{"compound": "H-adsorbed Pt(111) (θ = 7.5 H/nm², initially adsorbate-free surface)", "system": "cell area 0.80 nm²", "method": "r2SCAN+rVV10", "remark": "from a provisional projection; r2SCAN+rVV10's magnetism here may be an artefact", "mean ICOHP for H-Pt pairs where the added H binds to 1 Pt [eV]": -3.85, "mean ICOBI per H–Pt bond, added H with 1 Pt neighbours": 0.64}